First-principles data

atomic H adsorbed on Ru/Si-terminated CsCl-type RuSi(110) precovered with 7.2 Cl per nm², 0.97 nm² cell
functional: rev-vdW-DF2
d_min(H–Ru), adsorbate H to surface Ru: 1.67 Å
d_min(H–Si), adsorbate H to surface Si: 1.87 Å